First-principles data

Formula & Space group & System & Functional & Remark & Result \\
\hline
CoNi$_{3}$Al$_{4}$ & #65 & $\mathrm{Zn_{Al}}$ defect, with 4.17% zinc & HISS & doubtful & total magnetization of the cell 11.55 Bohr magnetons \\
Tl$_{3}$In$_{5}$Te$_{4}$ & #156 & - & PBEsol & - & average volume per atom 31 Å³/atom \\
ordered Ge$_{2}$Sn$_{2.5}$Si$_{0.5}$C$_{3}$ & #8 & - & PBEsol & - & D(E) averaged from about 0.4 eV below to about 0.4 eV above E$_{F}$ 0.121 states/eV per atom; Ge$_{2}$Si$_{3}$C$_{3}$–Ge$_{2}$Sn$_{3}$C$_{3}$ mixing energy (Pm endmembers as reference) 12.71 meV per atom \\
Sc$_{2}$Cu$_{2}$In & #127 & (100) face, t$_{film}$ = 3.6 Å & r2SCAN+D3(BJ)+SOC & - & workfunction 3.4 eV \\
Zr4PtGa & I422 & - & r2SCAN & - & average volume per atom 20 Å³/atom \\
InSb2Te2Se2 & P2/m & - & LDA & - & D(E) averaged from about 0.4 eV below to about 0.4 eV above E$_{F}$ 0.353 states/eV per atom \\
CuAgZnBr$_{4}$ & #16 & - & PET-OMat-S+D3(BJ) (machine-learned potential) & - & speed of sound (shear waves, polycrystal) 0.863 km s⁻¹; Debye temperature derived from elastic moduli 97.34 K \\
ordered NbWS$_{2.5}$Se$_{1.5}$ & #6 & $\mathrm{Sb_{Se}}$ defect (site 1 of 3), substitution level 1/6 & r2SCAN+D3(BJ) & - & lattice constant a 5.735 angstrom; b 3.261 angstrom; c-axis lattice parameter 12.78 angstrom; mean distance between the dopant and its 3 nearest neighbours 2.865 angstrom; relative change in volume per atom 1.294 % \\
Fe2Co3Pt4 & C2/m & (001) surface, 15.0 Å film & PBEsol+DMFT & - & long-time d-shell moment in the paramagnet (maximum over sites) 2.651 Bohr magnetons; maximum short-time (τ = 0) d-shell moment 2.857 Bohr magnetons \\
Ti3MoCo2SiGe2 & Pm & - & BEEF-vdW & - & formation energy from the elements -0.6 eV per atom \\
CsCl-type CoFe & - & $\mathrm{Zn_{Fe}}$ defect, substitution level 1/16 & r2SCAN+rVV10 & - & D(E) averaged from about 0.4 eV below to about 0.4 eV above E$_{F}$ 0.318 states/eV per atom; near-E$_{F}$ spin polarization -14.68 %; total magnetization of the cell 72.58 Bohr magnetons; maximum local spin moment 3.081 Bohr magnetons \\
Zr$_{6}$B$_{2}$CS$_{3}$ & #12 & - & r2SCAN+SOC & - & D(E) averaged from about 0.4 eV below to about 0.4 eV above E$_{F}$ 0.319 states/eV per atom \\
Ti$_{4}$MoCo$_{3}$ & #123 & - & r2SCAN & - & formation energy from the elements -0.2 eV per atom \\
Ti4Pt3 & R-3 & neutral H interstitial, 28-atom cell, Ti-rich & SevenNet-l3i5 (machine-learned potential) & - & formation enthalpy -0.3 eV \\
MgCdPt3Si & R3m & - & r2SCAN & - & Mg$_{2}$Pt$_{3}$Si–Cd$_{2}$Pt$_{3}$Si mixing energy (R-3m endmembers as reference) -7.713 meV per atom \\
CoPtNi$_{3}$ & #107 & neutral $\mathrm{Ni_{Pt}}$ defect, supercell of 25 atoms & PBEsol & - & average outward relaxation of the first-neighbor shell around the defect -0.040 angstrom; maximum displacement of a host atom from its unrelaxed position 0.067 angstrom \\